Calculated properties

r²SCAN gives La3Pd4Au2 [C2/m] an electrons per atom (filled shells, Au 5d) of 9.6 and a band centre from the Fermi level (filled shells, Au 5d) of -4.76 eV.